Within DFT-PBE, InB3N4 (P-43m) (-0.75% biaxial strain in the (001) plane) is found to have a mean electron mass of 0.91 m_e.
Within DFT-PBEsol, fluorite CaF2 is found to have a mean electron mass of 0.55 m_e.
Within AM05, antifluorite Li2S (+1.2% biaxial strain in the (111) plane) is found to have a mean electron mass of 0.40 m_e.
rhombohedral KNbO3 was studied in DFT-PBEsol (remark: doubtful), where its mean electron mass equals 0.65 m_e.
half-Heusler LuNiSb (F-43m) was studied in WC (remark: doubtful: the gap is so narrow that the bands may be inverted), where its mean electron mass equals 0.69 m_e.
Within DFT-PBEsol, ZnSe (-0.75% biaxial strain in the (001) plane) is found to have a mean electron mass of 0.09 m_e. When unstrained ZnSe (F-43m) is measured, the electron mass is 0.14 m_e (298 K).
GaAlSb2 (P-4m2) was studied in PBEsol+D3(BJ), where its mean electron mass equals 0.12 m_e.
CaSiF6 (Fm-3m) was studied in vdW-DF-C09, where its mean electron mass equals 0.57 m_e.